Calculated properties

Compound; Space group; System; Method; Remark; Result
tetragonal BaZnBiSb (100) surface; I4/mmm; 9.1 Å film; DFT (PBEsol); -; "mean distance to the nearest neighbour 2.947 Å; distance between the film's outermost nuclei 7.970 Å; shortest distance between two atoms 2.618 Å"
orthorhombic Hf2TaGe6 (001) surface; C222; 13.8 Å film; r2SCAN meta-GGA; -; "mean distance to the nearest neighbour 2.700 Å; distance between the film's outermost nuclei 11.60 Å; shortest distance between two atoms 2.680 Å"
Cd3Zn2S2Te3; Imm2; (100) surface, 6.4 Å film; HSE06 hybrid DFT; -; "mean distance to the nearest neighbour 2.554 Å; distance between the film's outermost nuclei 4.987 Å; shortest distance between two atoms 2.319 Å"
orthorhombic Ti3C (010) surface; Immm; 12.5 Å film; r2SCAN meta-GGA; -; "mean distance to the nearest neighbour 2.077 Å; distance between the film's outermost nuclei 10.73 Å; shortest distance between two atoms 2.007 Å"
rhombohedral CdAlAsSe (11-20) surface; R3m; 4.1 Å film; HSE06 hybrid DFT; -; "mean distance to the nearest neighbour 2.429 Å; distance between the film's outermost nuclei 2.549 Å; shortest distance between two atoms 2.375 Å"
hexagonal Zr2V3Pt (10-10) surface; P63/mmc; 13.2 Å film; r2SCAN meta-GGA; -; "mean distance to the nearest neighbour 2.612 Å; distance between the film's outermost nuclei 11.64 Å; shortest distance between two atoms 2.358 Å"
orthorhombic BaPd2Al (100) surface; Pmmn; 8.6 Å film; r2SCAN meta-GGA; -; "mean distance to the nearest neighbour 2.686 Å; distance between the film's outermost nuclei 7.013 Å; shortest distance between two atoms 2.488 Å"
MnAl3; -; film with its surfaces parallel to the (100) planes, about 9 Å thick, with Ga for the outermost Al; DFT (PBEsol); -; "mean distance to the nearest neighbour 2.391 Å; height between the outermost atoms 7.832 Å; distance from a replaced site to the nearest atom of the rest of the film 2.492 Å"
orthorhombic Sr2PbGe2 (100) surface; Cmmm; 8.1 Å film; r2SCAN meta-GGA; -; "mean distance to the nearest neighbour 2.937 Å; distance between the film's outermost nuclei 6.361 Å; shortest distance between two atoms 2.483 Å"
orthorhombic HfPtSi2 (010) surface; Pmn21; 11.4 Å film; r2SCAN meta-GGA; -; "mean distance to the nearest neighbour 2.495 Å; distance between the film's outermost nuclei 10.64 Å; shortest distance between two atoms 2.349 Å"
tetragonal Ti5Se4 (001) surface; I4/m; 5.1 Å film; r2SCAN meta-GGA; -; "mean distance to the nearest neighbour 2.510 Å; distance between the film's outermost nuclei 3.798 Å; shortest distance between two atoms 2.499 Å"
tetragonal ruthenium dioxide (100) surface; P42/mnm; 8.9 Å film; r2SCAN meta-GGA; -; "mean distance to the nearest neighbour 1.915 Å; distance between the film's outermost nuclei 8.654 Å; shortest distance between two atoms 1.891 Å"
rhombohedral SrIr2CuGa4 (11-20) surface; R-3m; 6.3 Å film; r2SCAN meta-GGA; -; "mean distance to the nearest neighbour 2.570 Å; distance between the film's outermost nuclei 4.365 Å; shortest distance between two atoms 2.438 Å"
LaZnSi; I41md; (110) surface, 4.5 Å film; r2SCAN meta-GGA; -; "mean distance to the nearest neighbour 2.616 Å; distance between the film's outermost nuclei 3.159 Å; shortest distance between two atoms 2.408 Å"
trigonal Zr2Ni4ZnAl (10-10) surface; P-3m1; 14.1 Å film; r2SCAN meta-GGA; -; "mean distance to the nearest neighbour 2.456 Å; distance between the film's outermost nuclei 12.66 Å; shortest distance between two atoms 2.368 Å"
YCu4P2; P42/mnm; (001) surface, 7.5 Å film; r2SCAN meta-GGA; -; "mean distance to the nearest neighbour 2.365 Å; distance between the film's outermost nuclei 5.774 Å; shortest distance between two atoms 2.280 Å"
PbS2; -; (010) film, about 10 Å thick, with Sn for the outermost Pb; DFT (PBEsol); -; "mean distance to the nearest neighbour 2.307 Å; height between the outermost atoms 6.999 Å; distance from a replaced site to the nearest atom of the rest of the film 2.705 Å"
orthorhombic MnTeMoO6; P21212; 2D form, 2 layers; r²SCAN+rVV10; not the ground state; "mean distance to the nearest neighbour 1.850 Å; height between the outermost atoms 16.51 Å; mean spacing of the layers 8.891 Å"
tetragonal NbPt8 (001) surface; I4/mmm; 5.9 Å film; r2SCAN meta-GGA; -; "mean distance to the nearest neighbour 2.712 Å; distance between the film's outermost nuclei 3.915 Å; shortest distance between two atoms 2.681 Å"
cubic TiTaWAl (110) surface; F-43m; 6.7 Å film; r2SCAN meta-GGA; -; "mean distance to the nearest neighbour 2.711 Å; distance between the film's outermost nuclei 4.556 Å; shortest distance between two atoms 2.630 Å"
monoclinic Nb2MoSe6; C2/m; 2D form, 1 layer; r²SCAN+D3(BJ); -; "mean distance to the nearest neighbour 2.538 Å; height between the outermost atoms 3.541 Å; lattice constant a 3.438 Å; lattice constant b 17.70 Å"
LiGaSi2O6 clinopyroxene (001) surface; C2/c; 7.4 Å film; HSE06 hybrid DFT; -; "mean distance to the nearest neighbour 1.666 Å; distance between the film's outermost nuclei 6.900 Å; shortest distance between two atoms 1.550 Å"
rhombohedral Sc2InS (11-20) surface; R3m; 5.3 Å film; r2SCAN meta-GGA; -; "mean distance to the nearest neighbour 2.630 Å; distance between the film's outermost nuclei 4.029 Å; shortest distance between two atoms 2.488 Å"
tetragonal NbNiSi2 (100) surface; P4/nmm; 7.1 Å film; DFT (PBEsol); -; "mean distance to the nearest neighbour 2.376 Å; distance between the film's outermost nuclei 5.483 Å; shortest distance between two atoms 2.202 Å"